DFT results

Compound & Space group & System & Theory & Remark & Result \\
\hline
NbPd14Au & P4/mmm & neutral V_Pd defect (site 1 of 5), 32-atom supercell, elemental reference states & mBEEF & doubtful: it includes the strain energy of another functional's geometry & energy of formation 1.50 eV \\
ordered Ti2CGe0.5Sn0.5(11-20) slab & P-6m2 & 4.7 Å thick film & r2SCAN+rVV10 & - & WF 3.43 eV \\
Mg2LaPd(0 0 1) slab & Cmcm & 12.4 Å thick film & PBEsol & - & WF 3.29 eV \\
Ca2MgAg3Al4 & C222 & - & PBEsol & - & lattice constant a 5.878 angstrom; unit-cell parameter b 5.884 angstrom; c 11.97 angstrom \\
ZrPtCuAl & F-43m & neutral Al vacancy, 32-atom cell, from the pure elements & PBEsol & - & energy of formation 1.58 eV \\
AgSn2TeSe3 & R-3m & - & HSE06 & - & D(E) averaged from about 0.4 eV below to about 0.4 eV above E_F 0.356 states/eV per atom \\
CaAuZnGa2 & Imm2 & neutral Au_Ga defect (4-fold site), 25-atom supercell, elemental reference states & SevenNet-l3i5 (machine-learned potential) & - & energy of formation -0.08 eV \\
BaMoO4 (barium molybdate) & P21/m & (0 0 1) facet, 7.5 Å thick film & HSE06 & - & mean nearest-neighbor separation 1.881 angstrom; vertical distance between the film's topmost and bottommost nuclei 5.256 angstrom; closest atom–atom distance 1.748 angstrom \\
MgHgZn2Te4 & I-4 & B substituting for Zn (site 1 of 2), 1 in 8 & r2SCAN & - & lattice constant a 6.395 angstrom; c 12.07 angstrom; mean dopant-site bond length (CN = 4) 2.320 angstrom; relative change in volume per atom -1.966 % \\
CoAsO4 & C2/m & 2D sheet, 1L & HSE06+D3 & - & average electron effective mass 0.83 mₑ \\
BaAuNiSn2 & P4/nmm & (100) surface, 4.7 Å film & SCAN+rVV10 & doubtful & D(E) averaged from about 0.2 eV below to about 0.2 eV above E_F 0.439 states/eV per atom \\
Zr2Ir3PtSi4 & P-4m2 & - & PBEsol & - & D(E) averaged from about 0.4 eV below to about 0.4 eV above E_F 0.388 states/eV per atom \\
juangodoyite Na2CuC2O6 & - & Li_Na defect, substitution level 1/8 & r2SCAN & - & calculated width of the largest electronic gap close to E_F 2.855 eV; calculated energy of the lowest unoccupied state relative to the highest occupied state 1.518 eV \\
TaCrN & P31m & C_N defect (site 2 of 2), substitution level 1/9 & r2SCAN+rVV10 & - & energy of substitution 1.02 eV \\
ordered Nb2In0.5Ga0.5B & P-6m2 & Cd_In defect, substitution level 1/4 & r2SCAN+rVV10 & - & energy of substitution 0.77 eV \\
PdF5 & C2/c & - & LDA & - & V/N 10.6 A^3/atom \\
ordered Cs0.5Rb0.5NaCuP & Pm & - & HSE06 & - & V/N 27.9 A^3/atom \\
Sn7GeSi6 & R3m & In_Sn defect (site 6 of 7), substitution level 1/21 & HSE06 & - & D(E) averaged from about 0.4 eV below to about 0.4 eV above E_F 0.077 states/eV per atom \\
PbRuTeO6(11-20) slab & P312 & 5.3 Å thick film & HSE06 & - & calculated smallest direct gap 1.566 eV; maximum local spin moment 0.000 μB \\
BaCaZnAs2(1 1 0) slab & Cmc21 & 8.4 Å thick film & TM & - & EA 1.81 eV \\
RhCo4 & I4/mmm & (101) surface, 10.1 Å film & BEEF-vdW & doubtful: it includes the strain energy of another functional's geometry & specific surface energy 2.33 J m⁻² \\
In6P5As & Pm & neutral P vacancy (site 5 of 5), 24-atom cell & r2SCAN & - & mean outward relaxation of the nearest neighbours around the defect -0.146 angstrom; maximum host-atom displacement Δr_max 0.447 angstrom \\
Fe6CSi2 & P-62m & As_Si defect, substitution level 1/6 & HSE12s & doubtful: the cells may differ in a second way, such as a distortion that only some of them made, so their differences needn't come from the stated change & D(E) averaged from about 0.4 eV below to about 0.4 eV above E_F 0.278 states/eV per atom; spin polarization P close to the Fermi level -9.06 % \\
HfPtS3Se & Pm & sheet, 1 layer & HSE06+D3 & - & cleavage energy E_cl 0.27 J m⁻² \\
ordered In0.5Ga0.25Al0.25As & Pm & P_As defect (next to 1 Ga and 3 In), substitution level 1/16 & LDA & - & calculated energy of the lowest unoccupied state relative to the highest occupied state 0.039 eV \\
Zr6AuGa & Pm-3 & - & HSE06 & - & D(E) averaged from about 0.4 eV below to about 0.4 eV above E_F 0.694 states/eV per atom \\
RhPdAs & P-62m & (10-10) surface, 16.7 Å film & r2SCAN+D3(BJ) & - & WF 4.66 eV \\
TaIrSi & Pnma & Sc_Ta defect, substitution level 1/8 & LDA & doubtful: it includes the strain energy of another functional's geometry & energy of substitution -0.97 eV \\
Ba2ZnO3 & C2/c & Ru_Zn defect, substitution level 1/4 & r2SCAN & doubtful: a missing or small moment may come from starting with too little spin, or none & net magnetic moment of the simulation cell (spin only) 2 μB; maximum local spin moment 1.215 μB \\
LuPdSn & P31m & - & LDA & - & D(E) averaged from about 0.4 eV below to about 0.4 eV above E_F 0.415 states/eV per atom \\
NiCo2S4 (nickel cobalt sulfide) & I41/amd & Pd_Ni defect, substitution level 1/4 & r2SCAN & - & lattice constant a 6.612 angstrom; c 9.367 angstrom; mean dopant-site bond length (CN = 4) 2.289 angstrom; relative change in volume per atom 1.988 % \\
Sc5Co4Ga & P4/mmm & (110) surface, 4.4 Å film & PBEsol & - & WF 3.55 eV \\